When Si: silicon with 1 C, 2 O and 1 H added, and 1 Si removed, structure db766e is calculated with PBEsol, the energy from the start is 0.83 eV.